PBEsol predicts that Zn₂CuPdSr₄ in P6̄2m has a formation energy of -0.28 eV per atom.
HSE06 predicts that ZnLiNaO₂ in P3m1 has a volume of 10.9 Å³ per atom.
r2SCAN predicts that NbTa₄CrB₆ in P2/m (in the unit cell of CrTa₄NbC₆) has an elastic Debye temperature of 604.1 K.
DD-r2SCANH gives CoAuNa₂O₄ in Pm a largest spin moment on one atom of 1.843 μB.